Simulation summary

Rh(111) (clean surface), ordered monolayer of the alkyne C20H38 (R-C≡CH → RCC* + ½ H2, R = octadecyl), 4.6 molecules per nm², 2 per cell by optB88-vdW on rev-vdW-DF2 geometries (remark: not checked against measurements) -> energy change per molecule on reaction of the gas with the uncoated surface (negative if energy is released) -3.98 eV
pristine GaN(10-10), ordered monolayer of the sulfonic acid C18H38O3S (R-SO3H → RSO3* + H*, R = octadecyl, H* on a surface anion), 4.06 molecules per nm², 2 per cell by optB88-vdW on rev-vdW-DF2 geometries (remark: not checked against measurements) -> energy change per molecule on reaction of the gas with the uncoated surface (negative if energy is released) -5.69 eV
pristine NiAl(110), ordered monolayer of the carboxylic acid C7H5F9O2 (R-COOH → RCOO* + ½ H2, R = 1H,1H,2H,2H-perfluorohexyl), 3.46 molecules per nm², 2 per cell by BEEF-vdW on rev-vdW-DF2 geometries (remark: not checked against measurements) -> energy change per molecule on reaction of the gas with the uncoated surface (negative if energy is released) -1.73 eV, work function of the bare surface 4.91 eV